Calculated properties

At the RPBE//r2SCAN+rVV10 level, the etch step (*Si)Si(OH)3 + H2O(g) → *SiH + Si(OH)4(g) (H2O breaking the last Si-Si back bond; once the site has reacted with 2 H2O) on Si(111) with a single hydrogen atom chemisorbed on each first-layer silicon atom (supercell cross-section 1.15 nm²) (remark: not checked against measurements; may include the relief of strain in an etched pit) shows a relative energy of the separated products (separated reactants = 0) of -1.84 eV, an energy of the adsorbed products relative to the separated reactants of -1.58 eV and an E_des of the gaseous product of -0.26 eV.